[DFT (PBEsol)] NbPd2P2 (space group P-3m1): basal-plane resistivity scaling figure of merit (ρ0λ) = 12.45 10⁻¹⁶ Ω m², ρλ along the c-axis = 9.470 10⁻¹⁶ Ω m², polycrystalline Poisson's ratio ν (Hill average) = 0.366, longitudinal wave speed cL in a polycrystal = 5.625 km/s, transverse wave speed cT in a polycrystalline solid = 2.585 km/s, Debye temperature (elastic) = 348.5 K